Simulation summary

rutile titanium dioxide in P42/mnm, Al_Ti-F_O associate, q = +1, S = 1/2, approximately C1 symmetry / DD-PBE0 on HSE06 geometries / total spin population on the Al atoms -0.01 electrons / total spin population on the F atoms 0.00 electrons / total spin population on the O atoms 1.06 electrons / total spin population on the Ti atoms -0.05 electrons
corundum (alumina), F_O-Zr_Al associate, q = -1, S = 1/2, approximately C1 symmetry / r2SCAN on HSE06 geometries / total spin population on the Al atoms 0.15 electrons / total spin population on the F atoms 0.07 electrons / total spin population on the O atoms 0.21 electrons / total spin population on the Zr atoms 0.57 electrons